Computed values

- Fe6Co5Ni (Cmmm): WC net magnetic moment 2.16 μB/atom
- MnPS3 (C2/m), +5.4% shear, axes [010] and [100]: r²SCAN net magnetic moment 0.00 μB/atom
- ilmenite TiFeO3 (R-3): PBE net magnetic moment 0.80 μB/atom
- KTiOTe (Pmm2): PBEsol net magnetic moment 0.27 μB/atom
- LaNdB4C4 (P4/m): PBEsol net magnetic moment 0.34 μB/atom
- MoZrTaS6, sheet: PBE net magnetic moment 0.18 μB/atom
- Co21Ga2C6 (Fm-3m): PBE net magnetic moment 0.61 μB/atom
- K4NaMnO4 (Pmmn): PBE+U net magnetic moment 0.40 μB/atom
- Nd2Au2GaBi (P-6m2): PBEsol net magnetic moment 1.21 μB/atom
- VMoCl6 (P-31m), (10-10) biaxial strain, ε = -2%: rVV10 net magnetic moment 0.45 μB/atom
- MoVSTe3 (P3m1): PBE+D3(BJ) net magnetic moment 0.13 μB/atom
- rhombohedral BiFeO3, under 7.5 GPa: r²SCAN net magnetic moment 0.00 μB/atom; vs lab value: BiFeO3 (perovskite): saturation moment per atom 0.01 μB (in a saturating field, 5 K, weak ferromagnetism of canted antiferromagnet, epitaxial film, SQUID magnetometry)
- FeRu (Pm-3m): PBEsol net magnetic moment 1.47 μB/atom
- VSn2S2Se4 (Cm), (001) biaxial strain, ε = +2.25%: PBE+D3(BJ) net magnetic moment 0.12 μB/atom
- LiMnO2 (Fddd), (001) biaxial strain, ε∥ = -2.25%, ε⊥ = 0: RPBE net magnetic moment 0.00 μB/atom
- La2NiVO6 (P21/c): PBE+U net magnetic moment 0.30 μB/atom